First-principles data

MoCaSr2N4 [Pmn2_1], neutral Ca_Sr center, 32-atom supercell, referenced to the pure elements by r2SCAN -> formation energy E_f -0.34 eV
Sn2InAg (110) [P4/mmm], slab thickness = 4.7 Å by r2SCAN+SOC -> calculated bandgap energy 0.00 eV
TiHf2NbTe8 [P1], P substituting for Te (site 8 of 8), 1 in 16 by SCAN+rVV10 -> density of states N(E) averaged over approximately E_F ± 0.4 eV 0.370 states/eV per atom
BaAgSeF [P4/nmm], (100) surface, 6.5 Å film by optPBE-vdW -> CBM depth below vacuum 2.92 eV